{"compound": "orthorhombic Cl5MnNa2", "space_group": "#63", "method": "r²SCAN+U+rVV10 shifted to the HSE06 gap", "long-wavelength refractive index": 1.77, "electronic part of the relative permittivity (εel)": 3.14, "refractive index at 589 nm": 1.88, "Δn(λ → ∞)": 0.226, "birefringence Δn at 589 nm": 0.348, "E_onset (direct absorption, α = 1/μm) [eV]": 2.68}